Computed values

HSE06 run on 4H-silicon carbide, substitutional chromium on the silicon site (CrSi), 4H polytype, charge -2, spin 2, on the quasi-cubic site of Si, about C3v symmetry, nucleus: C with 3 Si at 1.83 Å and 1 Cr at 2.05 Å, 2.05 Å from the atom with the most spin finished: smallest-magnitude principal value of the ¹³C hyperfine tensor = -12.2 MHz, principal ¹³C hyperfine coupling constant of intermediate magnitude = -12.2 MHz, largest-magnitude principal value of the ¹³C hyperfine tensor = -12.4 MHz, core-polarization contribution to the ¹³C isotropic hyperfine coupling constant = 1.43 MHz
r²SCAN+rVV10 run on Ir(111), with a quarter layer of O in fcc hollows (2×2), surface Ir atom (bonded to O and 9 Ir, and to O of the adsorbate; 1.1 Å below the adsorbate-free surface's top heavy atom; one of 2 alike) beside intact adsorbed O2, coverage 0.98 per nm² finished: Ir-O bond distance = 2.04 Å, minimum bond distance r_min(Ir–Ir) = 2.59 Å, maximum bond distance r_max(Ir–Ir) = 2.91 Å, Ir–O bond length to the adsorbate = 2.14 Å
r²SCAN+rVV10 run on an adatom of Au on free-standing monolayer SnO (remark: such values missed their lab check) finished: (2+/+) defect level above the top of the valence band = -0.68 eV, (2+/+) defect level below the bottom of the conduction band = 4.10 eV, vacuum-aligned ε(+2/+1) = -6.53 eV, (+/0) defect level above the top of the valence band = 1.07 eV, (+/0) defect level below the bottom of the conduction band = 2.35 eV, vacuum-aligned ε(+1/0) = -4.79 eV
r²SCAN-D4/SMD//B3LYP-D4 run on the aqueous reaction H2O2 + Ge(OH)3(SiH3) → H2O + Ge(OH)3(OSiH3), undissociated molecules at 1 mol/L in pure water, no explicit solvent (remark: checked against only a few measurements) finished: ΔG of reaction (25 °C) = -436.9 kJ/mol
LAK + Boltzmann transport with a constant mean free path run on Lu6MoSb2 in P-62m, r2SCAN-optimized geometry (remark: the same calculation in r2SCAN missed its lab check; without dispersion, so weakly bound layers or chains may lie too far apart; a component's sign depends on the scattering that is assumed; so anisotropic that a polycrystal's value can lie far from the mean) finished: ordinary low-field Hall coefficient R_H for B ∥ a at 295 K (negative for electrons) = -66.2 ×10⁻¹⁰ m³/C, low-field ordinary Hall coefficient R_H at 295 K for B ∥ c = 33.3 ×10⁻¹⁰ m³/C, orientationally averaged weak-field ordinary Hall coefficient at 295 K = -33.0 ×10⁻¹⁰ m³/C
transition-state theory on rev-vdW-DF2 on r²SCAN+rVV10 geometries run on amorphous-phase ZrSiO4, one He atom (remark: the same calculation in r2SCAN+rVV10 missed its lab check on average over such films; a learned potential made the glass; uncertain by an order of magnitude or more; a real film may be far more permeable) finished: dilute-gas permeability at 25 °C (log10 of the value in mol/(m s Pa), median of 5 cells) = -26.8, dilute-gas permeability at 200 °C (log10 of the value in mol/(m s Pa), median of 5 cells) = -21.7, dilute-gas permeability at 400 °C (log10 of the value in mol/(m s Pa), median of 5 cells) = -19.1, dilute-gas permeability at 900 °C (log10 of the value in mol/(m s Pa), median of 5 cells) = -16.5
RPBE//rev-vdW-DF2 run on dissociation of adsorbed CH3NCH2 into CH2NCH2* and H* on Si-terminated NiSi2(111) finished: activation energy from the adsorbed reactant = 0.89 eV, energy of the activated complex relative to the reactant in the gas phase = 0.30 eV
ωB97X-D3(BJ) run on gaseous PtBr2(CO)2⁻, doublet, anion of: dibromodicarbonylplatinum finished: zero-point vibrational energy = 0.457 eV, harmonic wavenumber of the lowest-frequency vibration = 34 1/cm, harmonic wavenumber of the highest-frequency mode = 2146 1/cm
ωB97X-D3(BJ) run on gaseous ZrCl(NH2)2⁻, singlet, anion of: diamidochlorozirconium finished: stockholder (Hirshfeld) charge on Zr = -0.02 e, stockholder (Hirshfeld) charge on Cl = -0.38 e, minimum Hirshfeld charge of any NH2 ligand = -0.31 e, highest Hirshfeld charge on an NH2 ligand = -0.29 e
PBEsol on r²SCAN geometries run on TaC (tantalum monocarbide) in Fm-3m, anion-plane coherent twin interface on (111) (remark: not checked against measurements) finished: planar fault energy = 557 mJ/m²
PBEsol on r²SCAN+rVV10 geometries run on nonpolar o-phase (Pbcn) HfO2 (111) film with 3 layers of metal ions and vacuum on both sides, bare slab, Miller indices for a 4.9 × 5.7 × 5.2 Å cell (remark: not checked against measurements; it may have no barrier to the lower form; only metastable) finished: γ_surf (mean of both faces) = 1.4 J m-2, energy with respect to the bulk monoclinic (P21/c) phase = 812.6 meV per cation, absolute value of the vacuum-level discontinuity across the film = 0.00 eV
LDA on r²SCAN+rVV10 geometries run on slab model of the orthorhombic Pca21 ZrO2 (011) surface (free-standing, 8 cation layers), polarization along c, NH substituted for O on both surfaces, 3 per surface per 38 Å² cell (remark: not checked against measurements; includes the effect of the field from its faces' net charge; it may have no barrier to the lower form; rough, as the bare film leaves this phase; only metastable) finished: ΔE per O → NH substitution vs. the bare slab (NH3 in, H2O out, negative if favorable) = 1.220 eV
r²SCAN+rVV10 run on Si27C18O45H54 supercell representing low-k OSG (SiCOH) with 2 terminal methyls per 3 Si, reaction Si-O + H2O → Si-OH + H-O of one molecule with one Si-O bond, at a typical Si–O–Si linkage of 150°, breaking bond 1.62 Å, target Si bonded to 3 O and 1 C, leaving O to 2 Si (remark: not checked against measurements; the glass is a bond-switching model) finished: reactant complex energy with respect to the isolated molecule and the empty glass = -0.35 eV
HSE06-D3(BJ)//r²SCAN+rVV10 run on amorphous SiO2 with 4.1 OH per nm², reaction O-H* + Ru(tmm)(CO)3 → O-Ru(CO)3(tmm·H)* (Ru(tmm)(CO)3 = tricarbonyl(trimethylenemethane)ruthenium) at a full inhibitor layer of acetic acid (bound by AcOH + OH* → C2H3O2* + H2O; 3.4 per nm²), 1.45 nm² cell (remark: not checked against measurements; one patch of a glass that a learned potential made; the slab has a lower form) finished: reaction energy with the products still adsorbed, referenced to the separated reactants = 0.97 eV
r²SCAN run on InGaZnO4 (amorphous, quench rate = 270 K/ps), Ga atom (with a share of the trapped electrons; neighbours O at 1.88, 1.88 and 1.93 Å; nearest metal In at 2.64 Å; 2.56 Å from the defect) at interstitial H (charge -1; as a hydroxyl; nearest metals Zn at 2.4 Å, Zn at 2.4 Å, In at 2.5 Å, Ga at 2.6 Å and In at 2.6 Å) (remark: a learned potential made the glass; metals trap two of the electrons, and in HSE06 such forms are almost never as stable as charge +1) finished: excess s-electron population in the atomic sphere over that of the same atom in the absence of the defect = 0.07
PBEsol run on Ta in Im-3m, randomly placed P atoms on Ta sites, 12.0 per 100 lattice sites (remark: the lattice partly rebuilt itself on relaxing) finished: g(E_F), electronic density of states per atom at the Fermi level = 0.86 states/(eV atom)
ωB97M-V//ωB97X-D3(BJ) run on the gas-phase dissociation TeCl(OiPr)⁺ → TeCl⁺ + OiPr (remark: not checked against measurements; the ion is at best metastable) finished: ΔE_diss(0 K) = 3.00 eV
r²SCAN run on FCC Rh (111) / C11b WSi2 (110) heterostructure, listed bottom to top, 3:1 surface-cell match, strain ≤ 1.7%, close-packed rows parallel (remark: an idealized interface) finished: net Bader charge per unit area of the lower Rh = -5.4 e/nm², net Bader charge per area of the upper WSi2 = 5.4 e/nm²
RPBE run on Σ43 (335)[1-10] symmetric tilt grain boundary in bcc Mo (remark: not checked against measurements) finished: work of separation of the interface = 4.17 J m-2
ωB97M-V//ωB97X-D3(BJ) run on gas-phase dissociation ZnMe(OPh)⁻ → ZnMe + OPh⁻ (remark: not checked against measurements) finished: ΔE_diss(0 K) = 1.21 eV
ωB97M-V/SMD//B3LYP-D4 run on transition state in the aqueous cleavage of the Zr-O bond of Zr(OH)3-OSi(OH)3 (a cluster model of a silicate of Zr) by water, 3 further explicit waters, in pure water, hydrolysis; at this point: Zr-O breaks finished: Zr–O(leaving group) Wiberg bond index = 0.05, IAO charge on the central Zr atom = 1.80 e, leaving-oxygen IAO charge = -0.90 e
rev-vdW-DF2 run on the reaction Rh(CH2CHCH2)(CO)* → Rh(CO)* + CH2CHCH2* on Rh(211) (remark: this method puts whole depositions too far uphill) finished: energy of reaction with all species adsorbed separately = -0.14 eV
PBEsol run on La3N6Ta2 in I4/mmm, r2SCAN-optimized geometry finished: average Fermi velocity = 5.46 ×10⁵ m/s
r²SCAN+rVV10//rev-vdW-DF2 run on dissociation of adsorbed TaBr5 into TaBr4* and Br* on Si-terminated TaSi2(10-12) (remark: the same calculation in rev-vdW-DF2 missed its lab check) finished: activation energy from the adsorbed reactant = 0.21 eV, energy of the activated complex relative to the reactant in the gas phase = -2.01 eV
r²SCAN+rVV10 run on polar orthorhombic (Pca21) Hf0.5Zr0.5O2 with Gd on 6.25% of the cation sites and compensating vacancies on 1.56% of the O sites, stress-free, one quasi-random Hf15Zr15Gd2O63 cell, uniform polarization reversal through the tetragonal structure (remark: this method missed its lab check; the tetragonal structure is distorted; real films switch at far lower fields) finished: intrinsic coercive field from max. dE/dP along the path, forward switching = 11.2 MV/cm, ideal coercive field from the steepest point of the switching energy profile, backward = 7.9 MV/cm
scalar-relativistic r²SCAN run on N + Rb system (two neutral atoms in free space), state: lowest found, energy reference: free atoms (remark: not checked against measurements) finished: interaction potential at an internuclear distance of 1.6 Å = 2.632 eV, interaction potential at an internuclear distance of 1.8 Å = 1.200 eV, interaction potential at an internuclear distance of 2 Å = -0.225 eV, interaction potential at an internuclear distance of 2.2 Å = -0.871 eV
collision-limit rate theory on r²SCAN-D4//ωB97X-D3(BJ) run on InF3 + CH3OH → In(CH3O)F2 + HF (gas-phase protonolysis) (remark: the same calculation in ωB97M-V missed its lab check on rates; no saddle was found, and the real rate may be far lower) finished: upper bound on log10(k_∞/cm³ molecule⁻¹ s⁻¹) at 100 °C = -12.7, upper bound on log10(k_∞/cm³ molecule⁻¹ s⁻¹) at 200 °C = -12.0, upper bound on log10(k_∞/cm³ molecule⁻¹ s⁻¹) at 300 °C = -11.5, upper bound on log10(k_∞/cm³ molecule⁻¹ s⁻¹) at 400 °C = -11.2
r²SCAN run on Ce-substituted Pca2₁ HfO2, 6.25% of cation sites, zero stress, single Hf30Ce2O64 SQS, single domain, axis 1 ∥ long axis, axis 3 ∥ P (fluorite reference) (remark: not checked against measurements) finished: piezoelectric modulus e33 = -1.35 C/m², piezoelectric modulus e31 = -1.81 C/m², piezoelectric modulus e32 = -1.47 C/m², piezoelectric modulus e15 = -0.26 C/m², piezoelectric modulus e24 = 0.63 C/m²
PBEsol run on RuAl (ruthenium aluminide) in Pm-3m, uniaxial deformation normal to the (100) planes, Poisson effect suppressed (remark: the structure may change to another form before the highest stress; past the first instability in r2SCAN) finished: tensile Cauchy stress σ at a strain of 45% = 38.8 GPa, tensile Cauchy stress σ at a strain of 48% = 39.4 GPa, tensile Cauchy stress σ at a strain of 51% = 39.8 GPa, tensile Cauchy stress σ at a strain of 54% = 39.9 GPa, tensile Cauchy stress σ at a strain of 57% = 39.8 GPa, tensile Cauchy stress σ at a strain of 60% = 39.5 GPa
PBEsol ΔSCF on r²SCAN+rVV10 geometries run on clean NiSi(010) slab (Miller indices referred to the Pnma cell with b shortest), surface Ni atom (bonded to H and 4 Si, and to Si of the adsorbate; 0.2 Å above the adsorbate-free surface's top heavy atom) beside reacted trisilylamine (split into H7NSi3 (on Ni and Si), H (on Si) and H (on Ni)), adsorbed at a surface density of 0.89 × 10¹⁴ per cm² (remark: its lab check passed, but had no case like this; the thin slab distorts; the surface is metastable, as it has a lower form; other products may be lower) finished: Ni 2p3/2 binding energy shift relative to the substrate peak = 0.07 eV
PBE0-D3(BJ)/SMD//B3LYP-D4 run on the aqueous cleavage of the Si-N bond of Si(NH2)F2-NHSiH3 (a cluster model of silicon nitride) by F⁻, 3 further explicit waters, etchant at 1 mol/L, associative path (remark: this method missed its lab check) finished: Gibbs free energy of the third intermediate (adduct) relative to the separated reactants at 25 °C = -13.9 kJ/mol, relative Gibbs energy of TS4 (Si-F bond forming, 25 °C, separated reactants = 0) = 26.5 kJ/mol, ΔG for forming the fourth intermediate, an adduct, from the isolated reactants at 25 °C = -9.5 kJ/mol, ΔG(INT5, adduct) at 25 °C relative to separated reactants = 10.9 kJ/mol, Gibbs energy of the sixth transition state relative to the separated reactants (H transfer, 25 °C) = 17.2 kJ/mol, ΔG(INT6) vs. separated reactants (adduct, 25 °C) = 19.6 kJ/mol
r²SCAN ΔSCF on r²SCAN+rVV10 geometries run on am-Al2O3 with a surface OH concentration of 7.2 per nm², surface O atom (bonded to H and 2 Al; donating an H bond to Cl; 2.4 Å below the adsorbate-free surface's top heavy atom) beside intact adsorbed AlMe2Cl, adsorbed at a surface density of 0.90 × 10¹⁴ per cm² (remark: its lab check passed, but had no case like this; one small patch, and a learned potential made the glass; the surface is metastable, as it has a lower form; a bond of the surface opens) finished: O 1s BE (vs. E_vac of the adsorbate-free surface, one-point calibration to experiment) = 538.35 eV, O 1s binding energy shift relative to the substrate peak = 2.32 eV, initial-state part of BE(O 1s) − BE(substrate O 1s) = 1.68 eV, final-state term of ΔE_B(O 1s) relative to the substrate peak = 0.64 eV